First-principles data

Task: estimate the PBEsol result for a neutral vacancy on the Nb sublattice (site 2 of 2) in TaNb<sub>4</sub>C<sub>5</sub> in R-3m (40-atom simulation cell).
Answer: electronic density of states near the Fermi level (within about 0.4 eV) 0.326 states/eV per atom

Q: What does r2SCAN give for a neutral vacancy on the Ni sublattice (8-fold site) in LaPdNi<sub>4</sub> in Cmmm (36-atom simulation cell)?
A: The mean radial shift ⟨Δr⟩ of the defect's first neighbours (negative if inward) is -0.021 Å and the displacement d<sub>max</sub> of the most displaced host atom is 0.051 Å.

Q: What does HSE06+D3 give for a two-dimensional (2D) nanosheet of HfW<sub>2</sub>O<sub>8</sub> in P-3m1 (N = 3 layers)?
A: The EA is 4.9 eV.

Q: What does AM05 give for an Au-on-Zn substitution in ilmenite-type ZnGeO<sub>3</sub> (1/8 substitution)?
A: The net μ<sub>spin</sub> per cell is 1 μB and the maximum local spin moment is 0.488 μB.

Q: What does PBEsol give for the (001) surface of NiCu in C2/m (12.7 Å film)?
A: The electronic density of states near the Fermi level (within about 0.2 eV) is 1.172 states/eV per atom and the maximum local spin moment is 0.334 μB.

Q: What does r2SCAN give for Sc<sub>4</sub>Ir<sub>3</sub>(0001) surface in R-3m (slab thickness = 14.6 Å)?
A: The mean NN distance is 2.718 Å, the distance between the top and bottom atomic planes of the slab is 12.77 Å and the minimum atomic pair distance r<sub>min</sub> is 2.681 Å.

Task: estimate the HSE06 result for Pb<sub>4</sub>CdS<sub>5</sub>(110) surface in I4 (slab thickness = 12.9 Å).
Answer: surface energy γ 0.2 J/m²

Task: estimate the LDA result for Pt<sub>2</sub>CuZn in I4/mmm.
Answer: electronic density of states near the Fermi level (within about 0.2 eV) 0.360 states/eV per atom and ⟨v<sub>F</sub>⟩ 7.815 10⁵ m/s